First-principles data

r2SCAN+rVV10 predicts that BeGa2Se4 in I-4 has a volume of 22.0 Å³ per atom.

r2SCAN predicts that W5Ti25N29 in No. 83 has a volume of 9.7 Å³ per atom.

HSE06 predicts that V7La23BaBO48 in No. 6 has a volume of 15.9 Å³ per atom.

r2SCAN+U gives CoBi2O4 in No. 114 a volume of 15.6 Å³ per atom.